Calculated properties

HSE06 gives Ag substituting for Pt (site 3 of 4) in Mg2RuPt9 (space group P4/mmm) (1 in 18) (remark: doubtful: it includes the strain energy of another functional's geometry) a ΔE_sub of 0.67 eV. PBEsol predicts that Ge substituting for Sn (site 1 of 2) in Ni8AgCu4Sn3 (space group Pmmm) (1 in 6) has a ΔE_sub of -0.31 eV. SevenNet-0 (machine-learned potential) predicts that Mn substituting for Pt in fluorite-type PtAl2 (space group Fm-3m) (1 in 8) has a ΔE_sub of 2.42 eV. AM05 predicts that a substitutional Zn impurity at the Al site (site 2 of 3) in ordered In₀.₅Al₀.₅N (space group No. 8) (substituted fraction x = 1/8) (remark: doubtful: it includes the strain energy of another functional's geometry) has a ΔE_sub of 3.97 eV. PET-OMAD-S (machine-learned potential) gives a substitutional Pb impurity at the Ga site (4-fold site) in Y₂Pt₄Ga₃Si (space group No. 21) (substituted fraction x = 1/9) a ΔE_sub of 2.20 eV. PET-OMat-S (machine-learned potential) predicts that a substitutional Rh impurity at the Ir site in honeycomb Li₂IrO₃ (substituted fraction x = 1/6) has a ΔE_sub of -0.55 eV. LDA gives Sb substituting for Te (next to 2 Be and 2 Zn) in BeZn3Te4 (space group P-4m2) (1 in 16) (remark: doubtful: it includes the strain energy of another functional's geometry) a ΔE_sub of 1.41 eV. vdW-DF-C09 predicts that a substitutional Pt impurity at the Ag site in Ba₅Ag (space group No. 123) (substituted fraction x = 1/4) (remark: doubtful: it includes the strain energy of another functional's geometry) has a ΔE_sub of -1.34 eV. PBEsol predicts that Mn substituting for Ir (4-fold site) in Ca2Ir3PtSi4 (space group C222) (1 in 9) has a ΔE_sub of 1.18 eV. HSE06 gives a substitutional Al impurity at the Si site in Cu₅Si (space group No. 8) (substituted fraction x = 1/6) a ΔE_sub of -0.56 eV. r2SCAN-L gives a substitutional Li impurity at the Ir site in A15 Cr₃Ir (substituted fraction x = 1/8) a ΔE_sub of 1.67 eV. HSE06 gives a substitutional Cu impurity at the Zn site in orthorhombic ZnSiN₂ (substituted fraction x = 1/8) (remark: doubtful: it includes the strain energy of another functional's geometry) a ΔE_sub of 2.11 eV. PBEsol predicts that V substituting for Ti (site 2 of 2) in Ca3LaTi4O12 (space group Pm) (1 in 8) has a ΔE_sub of 1.88 eV. PBEsol predicts that a substitutional Nb impurity at the Co site in PtCoO₂ (space group No. 166) (substituted fraction x = 1/7) (remark: doubtful: two programs disagree under PBEsol) has a ΔE_sub of -1.91 eV. r2SCAN+D3(BJ) predicts that I substituting for S in Zn3SSe2 (space group Cc) (1 in 6) (remark: doubtful: it includes the strain energy of another functional's geometry) has a ΔE_sub of 2.89 eV. r2SCAN predicts that a substitutional Ta impurity at the Nb site in orthorhombic KNbO₃ (substituted fraction x = 1/8) has a ΔE_sub of -0.70 eV. r2SCAN+SOC predicts that a substitutional F impurity at the N site in V₃Ga₂N (space group No. 213) (substituted fraction x = 1/4) has a ΔE_sub of 0.95 eV. r2SCAN gives a substitutional Co impurity at the Pd site (next to 8 Mg, 1 Ni and 5 Pd) in Mg₅Pd₄Ni (space group No. 123) (substituted fraction x = 1/16) (remark: doubtful) a ΔE_sub of 2.18 eV. r2SCAN predicts that Rh substituting for Ti in rock-salt TiC (space group Fm-3m) (1 in 16) has a ΔE_sub of 3.92 eV. r2SCAN+D3(BJ)-ATM gives a substitutional Mo impurity at the Ta site in M'-type YTaO₄ (substituted fraction x = 1/4) (remark: doubtful: it includes the strain energy of another functional's geometry) a ΔE_sub of 3.92 eV. PBEsol gives a substitutional Ge impurity at the Cu site in rhombohedral LaCuO₃ (substituted fraction x = 1/8) (remark: doubtful) a ΔE_sub of -3.48 eV. r2SCAN predicts that a substitutional Bi impurity at the Se site in Ba₃In₂O₅Se (space group No. 123) (substituted fraction x = 1/4) has a ΔE_sub of 3.31 eV. rVV10 gives a substitutional N impurity at the S site (site 2 of 3) in ordered Sn₀.₅Ge₀.₅S₀.₃₇₅Se₀.₆₂₅ (space group No. 6) (substituted fraction x = 1/6) a ΔE_sub of 2.49 eV. GAM predicts that a substitutional W impurity at the vanadium site in CaV₂O₆ (space group No. 12) (substituted fraction x = 1/6) (remark: doubtful: it includes the strain energy of another functional's geometry) has a ΔE_sub of 1.09 eV. PET-OMat-S (machine-learned potential) predicts that a substitutional Pt impurity at the Ir site in RuIr (space group No. 141) (substituted fraction x = 1/16) has a ΔE_sub of 0.15 eV. SOGGA predicts that a substitutional Al impurity at the Si site in CdSiAs₂ (space group No. 115) (substituted fraction x = 1/8) has a ΔE_sub of -0.68 eV. LDA gives a substitutional Pb impurity at the Al site in ordered In₀.₅Al₀.₅Sb (space group No. 160) (substituted fraction x = 1/7) (remark: doubtful: it includes the strain energy of another functional's geometry) a ΔE_sub of 1.05 eV. MACE-MPA-0 (machine-learned potential) predicts that a substitutional N impurity at the P site in In₆PAs₂Sb₃ (space group No. 156) (substituted fraction x = 1/4) has a ΔE_sub of 1.90 eV. HSE06 predicts that a substitutional Co impurity at the Ni site in RuPtNi₂Si₈ (space group No. 2) (substituted fraction x = 1/6) (remark: doubtful: it includes the strain energy of another functional's geometry) has a ΔE_sub of 0.02 eV. BEEF-vdW predicts that a substitutional Al impurity at the Ga site in ordered Ba₀.₅Ca₀.₅ZnGa (space group No. 164) (substituted fraction x = 1/8) (remark: doubtful: it includes the strain energy of another functional's geometry) has a ΔE_sub of 0.44 eV. r2SCAN+rVV10 predicts that a substitutional Mn impurity at the Co site (site 1 of 3) in Co₇B₃ (space group No. 186) (substituted fraction x = 1/28) (remark: doubtful: it includes the strain energy of another functional's geometry) has a ΔE_sub of -0.31 eV. PET-OMat-S (machine-learned potential) predicts that Si substituting for Ge (site 2 of 5) in Sn2Ge5 (space group P-1) (1 in 20) has a ΔE_sub of 0.15 eV.